Simulation summary

Task: estimate the r2SCAN on r2SCAN+rVV10 geometries result for a Ga atom (in GaHO; bonded to O, and to 3 O of the surface) of the adsorbed product of the step O-H* + O-Ga(OH)2* → (O)2Ga(OH)* + H2O (earlier: GaMe3 binds at O-H and loses Me as CH4, then H2O replaces the grafted group's Me with OH, releasing CH4 (twice)) on hydroxylated monoclinic HfO2(-111) surface (2.3 terminal OH/nm², 2.3 bridging OH/nm²) (surface coverage 0.76 nm⁻²) (remark: the product may have lower forms).
Answer: Bader charge of Ga (ground state) 1.81 e, Bader charge of Ga (with the core hole, counting its charge) 2.18 e and adsorbate's gain of Bader electrons with the core hole (which overstates the charge transfer) 0.53

Task: estimate the r2SCAN on r2SCAN+rVV10 geometries result for a Ga atom (bonded to 3 C, and to 3 Co of the surface) of intact adsorbed GaMe3 on bare Co(0001) (coverage 1.19 per nm²) (remark: at best metastable, as a reacted form is lower).
Answer: Bader charge of Ga (ground state) 1.01 e, Bader charge of Ga (with the core hole, counting its charge) 1.06 e and adsorbate's gain of Bader electrons with the core hole (which overstates the charge transfer) 0.79

Q: What does r2SCAN on r2SCAN+rVV10 geometries give for a surface Ga atom (bonded to 3 N, and to I of the adsorbate; 0.1 Å below the adsorbate-free surface's top heavy atom) beside reacted SiH2I2 (split into H2ISi (on Ga and N) and I (on Ga)) on pristine GaN (10-10) facet (surface coverage 1.01 nm⁻²) (remark: other products may be lower)?
A: The Bader charge of Ga (ground state) is 1.50 e and the Bader charge of Ga (with the core hole, counting its charge) is 1.76 e.

Task: estimate the r2SCAN result for Ga_i in amorphous Ru80P20 (relaxed from the largest voids, site-averaged) (remark: a learned potential made the glass).
Answer: Bader charge of Ga (at the easiest hop's saddle) 0.52 e, Bader volume of Ga (at the easiest hop's saddle) 11.1 Å³, magnetic moment of Ga (at the easiest hop's saddle) 0 μB and distance from Ga to its nearest atom (at the easiest hop's saddle) 2.38 Å

Q: What does r2SCAN give for Se on As's site in zinc-blende GaAs (F-43m) (charge +1, atom: Ga with 3 As at 2.43 Å and 1 Se at 2.56 Å, 2.6 Å from the defect)?
A: The Bader charge of Ga (ground state) is 0.71 e and the change in the Bader charge of Ga (from the perfect crystal) is 0.04 e.

Task: estimate the r2SCAN on r2SCAN+rVV10 geometries result for a surface Ga atom (bonded to 3 O, and to Cl of the adsorbate; 0.3 Å below the adsorbate-free surface's top heavy atom) beside reacted MoO2Cl2 (split into ClMoO2 (on Ga and O) and Cl (on Ga)) on adsorbate-free β-Ga2O3(010) (surface coverage 0.73 nm⁻²) (remark: the surface is metastable, as it has a lower form; other products may be lower).
Answer: Bader charge of Ga (ground state) 1.81 e and Bader charge of Ga (with the core hole, counting its charge) 2.17 e

Q: What does r2SCAN give for Ga_i in amorphous Ta75Si25 (relaxed from the largest voids, site-averaged) (remark: a learned potential made the glass)?
A: The Bader charge of Ga (at rest) is -0.74 e, the Bader volume of Ga (at rest) is 15.3 Å³, the magnetic moment of Ga (at rest) is 0 μB and the distance from Ga to its nearest atom (at rest) is 2.46 Å.

Task: estimate the r2SCAN result for a tellurium–vacancy defect pair (Te_P–V_P) in zinc-blende gallium phosphide (charge state +2).
Answer: Bader charge of Ga (one atom 1.5 Å from the defect's centre) 0.43 e, Bader charge of P (mean over 2 atoms 3.3 Å from the defect's centre) -0.80 e, Bader charge of Ga (mean over 4 atoms 3.3 Å from the defect's centre) 0.74 e, Bader charge of P (mean over 2 atoms 3.4 Å from the defect's centre) -0.78 e, Bader charge of Ga (one atom 3.7 Å from the defect's centre) 0.59 e and Bader charge of Ga (one atom 4.4 Å from the defect's centre) 0.76 e

Q: What does r2SCAN give for gallium replacing nitrogen (Ga_N) in zirconium nitride (Fm-3m, #225)?
A: The Bader charge of Ga is -1.66 e, the magnetic moment of Ga is 0 μB, the relaxation volume is 14.8 Å³ and the shortest Ga-Zr distance is 2.45 Å.

Task: estimate the r2SCAN result for an extra Ga atom in amorphous W64B20N16 (relaxed from the largest voids, mean over sites) (remark: a learned potential made the glass).
Answer: Bader charge of Ga (at the easiest hop's saddle) 0.22 e, Bader volume of Ga (at the easiest hop's saddle) 13.2 Å³, magnetic moment of Ga (at the easiest hop's saddle) 0 μB and distance from Ga to its nearest atom (at the easiest hop's saddle) 2.15 Å

Q: What does r2SCAN give for Ga_i in amorphous La2Si2O7 (q = +3, average of the lowest-energy sites of the cells) (remark: a learned potential made the glass)?
A: The Bader charge of Ga is 1.97 e and the net spin moment is 0.0 μB.

Q: What does r2SCAN give for gallium replacing boron (Ga_B) in niobium diboride (P6/mmm, #191)?
A: The Bader charge of Ga is -0.34 e, the magnetic moment of Ga is 0 μB, the relaxation volume is 10.8 Å³, the shortest Ga-B distance is 1.98 Å and the shortest Ga-Nb distance is 2.56 Å.